| Formula | Case | Theory | Remark | Result |
|---|---|---|---|---|
| CH3 adsorbed on α-cristobalite SiO2(101) with 2.4 OSiMe3 and 2.4 OH per nm² | coverage 0.61 per nm², intact | HSE06-D3//r²SCAN+rVV10 | not checked against measurements; distant slab atoms move, so it may depend on the cell's size; one of several forms of this termination; at best metastable, as a reacted form is lower in r2SCAN+rVV10 | energy of adsorption, negative when adsorption is favorable -0.24 eV |
| N2 adsorption on Si(100)-2×1 with a single Cl on each atom of every dimer | undissociated, 0.85 molecules/nm² | HSE06-D3//r²SCAN+rVV10 | not checked against measurements | energy of adsorption, negative when adsorption is favorable -0.11 eV |
| H2O adsorbed on chlorinated α-Al2O3(0001), with 5.1 terminal Cl and 5.1 bridging OH per nm² | undissociated, 0.73 molecules/nm² | ωB97M-V//r²SCAN+rVV10 | not checked against measurements | energy of adsorption, negative when adsorption is favorable -0.80 eV |
| ClF3 on amorphous HfO2 with 6.7 OH/nm² | undissociated, 0.84 molecules/nm² | ωB97M-V//r²SCAN+rVV10 | not checked against measurements; one small patch, and a learned potential made the glass; at best metastable, as a reacted form is lower in r2SCAN+rVV10 | energy of adsorption, negative when adsorption is favorable -0.91 eV |
| CH2NH/Ru(10-15) adsorption system | - | rev-vdW-DF2 | this method missed its lab check | E_ad (negative = bound) -2.35 eV; E_f [CH4(g)/NH3(g)/H2(g) reference] 0.05 eV |